| formula | symmetry | system | functional | remark | result |
|---|---|---|---|---|---|
| N2 Pb1 Si1 Ti4 | P2/m | - | HSE06 | doubtful: the cells may differ in a second way, such as a distortion that only some of them made, so their differences needn't come from the stated change | density of states within about 0.4 eV of the Fermi level 0.368 states/eV per atom; energy of mixing from Ti2PbN and Ti2SiN in the R-3m structure 38.49 meV/atom |
| spinel MnFe2O4 | Fd-3m | platinum-on-iron substitution, 1 in 8 | PBEsol+DMFT | - | largest lasting moment of a d shell in the paramagnet 4.813 μB; largest instantaneous moment of a d shell 4.832 μB |
| Ag1 O4 S1 | I-4 | - | PBEsol | - | lowest optical phonon at the zone centre (negative if imaginary) -36.24 cm⁻¹ |
| potassium lead phosphide KPbP | P6_3mc | (11-20) surface plane, 6.2 Å film | HSE06 | - | ionization potential 3.8 eV |